r2SCAN with HSE06 band edges run on Pd–Ga2AsSb (110) interface (remark: this method failed a lab check: a barrier's change between two contacts on one III–V crystal; this method failed a lab check: a barrier's change between two nitrides or other such compounds on Si or Ge) finished: ΦBn = 0.245 eV, ΦBp = 0.167 eV
r2SCAN+rVV10 with HSE06 band edges run on Pnma NiGe(001) on P63/mmc MoSe2(0001) (remark: this method failed a lab check: a barrier's change between two metals on one substrate) finished: ΦBn = 0.426 eV, ΦBp = 0.975 eV
r2SCAN+rVV10 with HSE06 band edges run on cubic TaN (100) contact on Zr3GeO8 (001) (remark: this method failed a lab check: a barrier's change between two metals on one substrate) finished: ΦBn = 1.58 eV, ΦBp = 4.13 eV
r2SCAN+rVV10 with HSE06 band edges run on Sb (0001) on LiNbO3 (11−20) finished: ΦBn = 1.25 eV
r2SCAN+rVV10 with HSE06 band edges run on Ta2Se (001) contact on ZnSe (110) (remark: this method failed a lab check: a barrier's change between two metals on one substrate) finished: ΦBn = 0.0585 eV, ΦBp = 2.28 eV
r2SCAN+rVV10 with HSE06 band edges run on IrSi (011) contact on Ag3PSe4 (110) (remark: this method failed a lab check: a barrier's change between two metals on one substrate) finished: ΦBn = 0.604 eV, ΦBp = 0.724 eV
r2SCAN with HSE06 band edges run on YAs on AlGaSb2(001) (remark: this method failed a lab check: a barrier's change between two contacts on one III–V crystal; this method failed a lab check: a barrier's change between two nitrides or other such compounds on Si or Ge) finished: ΦBn = 0.521 eV, ΦBp = 0.327 eV
r2SCAN+rVV10 with HSE06 band edges run on ThSe (100) contact on Pb2O3 (10-1) (remark: this method failed a lab check: a barrier's change between two metals on one substrate) finished: ΦBn = 0.103 eV, ΦBp = 1.88 eV